[HSE06@PBE] In₂AlP₂Sb (space group Imm2, no. 44), (100) surface plane, 4.2 Å slab: EA = 3.43 eV
[LAK] ordered Ge₀.₅Si₀.₅O₂ (space group P2₁, no. 4), (100) surface plane, 4.3 Å slab: EA = 3.89 eV
[PBEsol+D3(BJ)] tetragonal copper(I) sulfide, (001) surface plane, 7.8 Å slab: EA = 3.71 eV [experiment: Cu2S (phase not stated): electron affinity = 4.3 eV]
[PBE0@PBE] potassium phosphide (space group P6₃/mmc, no. 194), (0001) surface plane, 4.9 Å slab: EA = 1.36 eV
[HSE06@PBE] lead(II) sulfide (space group P6₃mc, no. 186), (112̄0) surface plane, 8.2 Å slab: EA = 3.33 eV [experiment: PbS (Fm-3m): electron affinity = 4.6 eV (300 K)]
[PBE+D3] ordered Mg₀.₅Zn₀.₅O (space group R3̄m, no. 166), (101̄0) surface plane, 5.3 Å slab: EA = 3.78 eV
[DFT (PBEsol)] ordered CdS₀.₅Se₀.₅ (space group R3̄m, no. 166), (112̄0) surface plane, 4.0 Å slab: EA = 4.33 eV
[DFT (r2SCAN)] diamond cubic Si (space group Fd-3m), (111) surface, 9.4 Å film, hydrogen-capped: EA = 3.62 eV
[HSE03] Sb₂Se₂Te, 2D sheet, with +1.5% equibiaxial strain applied in the sheet plane (remark: doubtful): EA = 4.54 eV
[PBE+D3(BJ)] BeZn₂S₂Te (space group Imm2, no. 44), (010) surface plane, 3.9 Å slab: EA = 2.75 eV
[DFT (PBEsol)] InAlP2 (space group Pmn21), (100) surface, 4.0 Å film: EA = 3.78 eV
[DFT (PBE)] matlockite PbFCl (space group P4/nmm), (100) surface, 4.0 Å film: EA = 3.54 eV